ωB97M-V//ωB97X-D3(BJ) predicts that gaseous PtCl(tmeda) (name: chloro(tetramethylethylenediamine)platinum) (remark: not checked against measurements) has an adiabatic ionisation potential (AIP) of 5.93 eV. ωB97M-V//ωB97X-D3(BJ) gives gaseous YH(NMe2) (name: (dimethylamido)hydridoyttrium) (remark: not checked against measurements) an adiabatic ionisation potential (AIP) of 5.51 eV. ωB97M-V//ωB97X-D3(BJ) gives gaseous NiH(dmamp) (name: (1-dimethylamino-2-methyl-2-propoxo)hydridonickel) (remark: not checked against measurements) an adiabatic ionisation potential (AIP) of 7.93 eV, an electron affinity at the fixed neutral geometry of 0.48 eV, an adiabatic electron affinity EA_ad of 0.88 eV and a negative-ion vertical detachment energy of 1.07 eV. r2SCAN-D4//ωB97X-D3(BJ) predicts that gaseous CdF2 (name: cadmium difluoride) (remark: not checked against measurements; this method's vertical and adiabatic electronic energies are in an impossible order, so at least one is poor) has an adiabatic ionisation potential (AIP) of 12.61 eV. B2GP-PLYP-D3(BJ)//ωB97X-D3(BJ) predicts that gaseous Se(NEtMe)2 (name: bis(ethylmethylamido)selenium) (remark: not checked against measurements; the ion is at best metastable) has an adiabatic ionisation potential (AIP) of 7.05 eV. ωB97M-V//ωB97X-D3(BJ) predicts that gaseous CrO2(NEtMe) (name: (ethylmethylamido)dioxochromium) (remark: not checked against measurements; a ground state's spin is unsure; spin-contaminated) has an AIE (cation rearranges) of 8.60 eV. CCSD(T)//ωB97X-D3(BJ) gives gaseous Ni(EtCp)H (name: (ethylcyclopentadienyl)hydridonickel) (remark: not checked against measurements; spin-contaminated) an adiabatic ionisation potential (AIP) of 7.46 eV. ωB97M-V//ωB97X-D3(BJ) predicts that gaseous As(NH2)(OtBu) (name: amido(tert-butoxo)arsenic) (remark: not checked against measurements) has an adiabatic ionisation potential (AIP) of 6.29 eV. ωB97M-V//ωB97X-D3(BJ) predicts that gaseous LaCl(OEt) (name: chloro(ethoxo)lanthanum) (remark: not checked against measurements) has an adiabatic ionisation potential (AIP) of 5.19 eV. ωB97M-V//ωB97X-D3(BJ) gives gaseous Te(NEtMe)2 (name: bis(ethylmethylamido)tellurium) (remark: not checked against measurements; the ion is at best metastable) an adiabatic ionisation potential (AIP) of 7.00 eV. CCSD(T)//ωB97X-D3(BJ) gives gaseous PCl2(NEt2) (name: dichloro(diethylamino)phosphine) (remark: not checked against measurements; the ion is at best metastable) an adiabatic ionisation potential (AIP) of 8.45 eV. ωB97M-V//ωB97X-D3(BJ) gives gaseous V(NtBu)H3 (name: (tert-butylimido)trihydridovanadium) (remark: not checked against measurements; unsure, as CCSD(T) disagrees; spin-contaminated; lacks the spin-orbit correction) an AIE (cation rearranges) of 6.17 eV. ωB97M-V//ωB97X-D3(BJ) predicts that gaseous AlMe(hmds) (name: (bis(trimethylsilyl)amido)(methyl)aluminium) (remark: not checked against measurements) has an AIE (cation rearranges) of 5.21 eV. ωB97M-V//ωB97X-D3(BJ) gives gaseous Nb(tBu)Cl3 (name: (tert-butyl)trichloroniobium) (remark: not checked against measurements) an adiabatic ionisation potential (AIP) of 7.19 eV. ωB97M-V//ωB97X-D3(BJ) predicts that gaseous W(CO)5(SMe2) (name: pentacarbonyl(dimethyl sulfide)tungsten) (remark: not checked against measurements; far from the other functionals) has an adiabatic ionisation potential (AIP) of 7.17 eV. CCSD(T)//ωB97X-D3(BJ) predicts that gaseous AsH2(NiPr2) (name: (diisopropylamino)arsine) (remark: not checked against measurements; the ion is at best metastable) has an adiabatic ionisation potential (AIP) of 7.40 eV, an adiabatic electron affinity EA_ad of -0.57 eV and a negative-ion vertical detachment energy of 1.01 eV.